Sr$_{2}$Pb$_{2}$CuFeO$_{6}$ (space group Pnc2, orthorhombic) was studied in r2SCAN+U, where its mean Bader charge (Sr) equals 1.61 e, its mean Bader charge (Pb) equals 1.16 e, its mean Bader charge (Cu) equals 0.54 e, its mean Bader charge (Fe) equals 1.88 e and its mean Bader charge (O) equals -1.32 e.
Within r²SCAN, V4WCr5 (space group P4/mmm) is found to have a mean Bader charge (V) of 0.48 e, a mean Bader charge (W) of -0.41 e and a mean Bader charge (Cr) of -0.30 e.
monoclinic Ca2SnRuO6 (space group P21/c) was studied in r²SCAN, where its mean Bader charge (Ca) equals 1.60 e, its mean Bader charge (Sn) equals 2.53 e, its mean Bader charge (Ru) equals 1.87 e and its mean Bader charge (O) equals -1.27 e.
Sc$_{5}$CrRu$_{6}$ (space group Immm, orthorhombic) was studied in r²SCAN, where its mean Bader charge (Sc) equals 1.48 e, its mean Bader charge (Cr) equals 0.72 e and its mean Bader charge (Ru) equals -1.35 e.
orthorhombic Sc5IrBi2 (space group Pnma) was studied in r²SCAN, where its mean Bader charge (Sc) equals 1.42 e, its mean Bader charge (Ir) equals -3.27 e and its mean Bader charge (Bi) equals -1.92 e.
Zr$_{2}$Ru$_{5}$GaSi$_{2}$ (space group P4/mbm, tetragonal) was studied in r²SCAN, where its mean Bader charge (Zr) equals 1.72 e, its mean Bader charge (Ru) equals -1.03 e, its mean Bader charge (Ga) equals 0.33 e and its mean Bader charge (Si) equals 0.68 e.
Within r2SCAN+U, Cs2UCl2F4 (space group C2/m) is found to have a mean Bader charge (Cs) of 0.91 e, a mean Bader charge (U) of 2.72 e, a mean Bader charge (Cl) of -0.77 e and a mean Bader charge (F) of -0.75 e.
Within r2SCAN+U, Ca$_{3}$MnO$_{4}$ (space group Pmmm, orthorhombic) is found to have a mean Bader charge (Ca) of 1.52 e, a mean Bader charge (Mn) of 1.45 e and a mean Bader charge (O) of -1.50 e.